- GaAlSb<sub>2</sub> (gallium aluminum antimonide) (R3m), neutral Ga-on-Sb antisite defect (Ga<sub>Sb</sub>) (next to 3 Al and 1 Ga), 28-atom cell, from the pure elements: PBE defect formation energy 1.74 eV
- Tl<sub>2</sub>WCl<sub>6</sub> (thallium tungsten chloride) (Fm-3m), neutral W vacancy (V<sub>W</sub>), 36-atom cell, from the pure elements: r2SCAN+SOC defect formation energy 0.55 eV
- Mg3Zn5O8 (Cm), neutral O vacancy (site 4 of 6), 32-atom cell, from the pure elements: PBEsol (remark: doubtful: it includes the strain energy of another functional's geometry) defect formation energy 4.20 eV
- La2BiO2 (I4/mmm), neutral H interstitial, 25-atom cell, from the pure elements: SCAN (remark: doubtful: it includes the strain energy of another functional's geometry) defect formation energy 0.41 eV
- ScGa4Al3N8 (Pm), neutral Ga vacancy (site 1 of 4), 32-atom cell, from the pure elements: r2SCAN (remark: doubtful: the cell, or its vacuum, may be too small for this result) defect formation energy 7.28 eV
- HfTaSe4 (P-3m1), neutral Hf vacancy, 24-atom cell, from the pure elements: rev-vdW-DF2 defect formation energy 6.25 eV
- HfZrTi<sub>2</sub>O<sub>8</sub> (hafnium zirconium titanium oxide) (I-4), neutral O vacancy (V<sub>O</sub>) (site 1 of 2), 24-atom cell, from the pure elements: SevenNet-l3i5 (machine-learned potential) defect formation energy 5.55 eV
- Hf<sub>3</sub>ZrO<sub>8</sub> (hafnium zirconium oxide) (P-4m2), neutral Zr vacancy (V<sub>Zr</sub>), 48-atom cell, from the pure elements: PBEsol (remark: doubtful) defect formation energy 17.37 eV
- Ge<sub>2</sub>SSe, neutral Ge-on-S antisite defect (Ge<sub>S</sub>) in a sheet, 36-atom cell, from the pure elements: PBEsol defect formation energy 2.34 eV
- CsLaS<sub>2</sub> (cesium lanthanum sulfide) (R-3m), neutral Cs vacancy (V<sub>Cs</sub>), under +2% of biaxial strain in the (0001) plane (on the ordered crystal's own axes), 28-atom cell, from the pure elements: PBE+D3(BJ) (remark: doubtful: it includes the strain energy of another functional's geometry) defect formation energy 4.20 eV
- GeSi5 (P3m1), neutral Li interstitial, 24-atom cell, Ge-rich: SCAN (remark: doubtful: it includes the strain energy of another functional's geometry) defect formation energy 0.45 eV
- InAlP<sub>2</sub> (indium aluminum phosphide) (P3m1), neutral Al vacancy (V<sub>Al</sub>) (site 1 of 2), 32-atom cell, from the pure elements: PET-OMat-S (machine-learned potential) defect formation energy 4.59 eV
- ZrSiC<sub>2</sub> (R3m), neutral Zr-on-Si antisite defect (Zr<sub>Si</sub>), 28-atom cell, from the pure elements: LAK (remark: doubtful: it includes the strain energy of another functional's geometry) defect formation energy -0.37 eV
- Hg<sub>3</sub>SeTe<sub>2</sub> (P3m1), neutral H at an interstitial site (H<sub>i</sub>), 24-atom cell, from the pure elements: PBE+D3(BJ) defect formation energy 1.01 eV
- MnSe (manganese selenide) (P-3m1), neutral Mn vacancy (V<sub>Mn</sub>), 36-atom cell, Se-rich: PBEsol defect formation energy -0.64 eV
- TiSe<sub>2</sub> (titanium selenide), neutral Se vacancy (V<sub>Se</sub>) in a sheet, 36-atom cell, Ti-rich: PET-OMat-S (machine-learned potential) defect formation energy -0.30 eV
- Nb<sub>3</sub>CN<sub>2</sub> (Amm2), neutral C vacancy (V<sub>C</sub>), 30-atom cell, from the pure elements: PBE defect formation energy 1.56 eV
- PdTe<sub>2</sub> (palladium telluride) (Pa-3), neutral Te vacancy (V<sub>Te</sub>), 24-atom cell, Te-rich: PET-OMat-S (machine-learned potential) (remark: doubtful: it includes the strain energy of another functional's geometry) defect formation energy 0.76 eV
- C49-TiSi<sub>2</sub>, neutral Si vacancy (V<sub>Si</sub>) (8-fold site), 30-atom cell, Si-rich: optB88-vdW (remark: doubtful: it includes the strain energy of another functional's geometry) defect formation energy 0.94 eV
- Sc<sub>3</sub>Ga<sub>2</sub>N<sub>5</sub> (scandium gallium nitride) (C2/m), neutral Ga vacancy (V<sub>Ga</sub>), 30-atom cell, from the pure elements: PW91 (remark: doubtful: it includes the strain energy of another functional's geometry) defect formation energy 4.85 eV
- Co4GeSi3 (R3), neutral Co vacancy (next to 6 Co, 1 Ge and 6 Si), 32-atom cell, from the pure elements: LDA (remark: doubtful: it includes the strain energy of another functional's geometry) defect formation energy 1.76 eV
- ScAl<sub>5</sub>N<sub>6</sub> (scandium aluminum nitride) (Cm), neutral N vacancy (V<sub>N</sub>) (site 2 of 6), 36-atom cell, from the pure elements: r2SCAN (remark: doubtful: it includes the strain energy of another functional's geometry) defect formation energy 4.73 eV
- HfNb2TiSi4 (R3m), neutral Hf vacancy, 32-atom cell, from the pure elements: PET-MAD-S 1.6 (machine-learned potential) defect formation energy 3.19 eV
- Hf3ZrN4 (Cmmm), neutral Zr vacancy, under +0.75% of biaxial strain in the (001) plane ({110} on the underlying cubic axes), 32-atom cell, from the pure elements: PBEsol defect formation energy 2.74 eV
- WMoN<sub>2</sub> (tungsten molybdenum nitride) (Pmm2), neutral N vacancy (V<sub>N</sub>) (next to 2 Mo and 4 W), 32-atom cell, from the pure elements: PBE defect formation energy -0.06 eV
- TaNbSSe<sub>3</sub> (P3m1), neutral S-on-Ta antisite defect (S<sub>Ta</sub>) (next to 6 Se), 36-atom cell, from the pure elements: PBE+D3(BJ) defect formation energy 3.91 eV
- HfTa<sub>2</sub>C<sub>3</sub> (hafnium tantalum carbide) (P-3m1), neutral C vacancy (V<sub>C</sub>) (next to 6 Ta), 24-atom cell, from the pure elements: LDA (remark: doubtful: it includes the strain energy of another functional's geometry) defect formation energy 1.03 eV
- GaAl5Sb6 (Pm), neutral Sb vacancy (site 4 of 6), 24-atom cell, from the pure elements: PBEsol (remark: doubtful) defect formation energy 3.15 eV
- Co-Pt-Ni compound CoPt<sub>2</sub>Ni (P2/m), neutral Ni vacancy (V<sub>Ni</sub>), 32-atom cell, from the pure elements: MACE-MPA-0 (machine-learned potential) defect formation energy 1.16 eV
- Sc<sub>2</sub>GaAlO<sub>6</sub> (scandium gallium aluminum oxide) (R3), neutral O vacancy (V<sub>O</sub>) (site 2 of 2), 40-atom cell, from the pure elements: r2SCAN defect formation energy 5.90 eV
- Sn3GeO8 (Immm), neutral O interstitial, 24-atom cell, from the pure elements: PBE+D3 defect formation energy 1.81 eV
- Ba3N (P-31m), neutral Ba vacancy, 24-atom cell, Ba-rich: r2SCAN+D4 (remark: doubtful: it includes the strain energy of another functional's geometry) defect formation energy 0.85 eV